Calculated properties

Q: What does DFT (PBEsol) give for RbCo2P2 in I4/mmm (remark: without LO-TO splitting)?
A: The top optical phonon is 403 cm⁻¹.

Task: estimate the HSE06 hybrid DFT result for ScIn2AlN4 in R-3m (+1.2% biaxial strain in the (0001) plane).
Answer: theoretical smallest direct gap 2.942 eV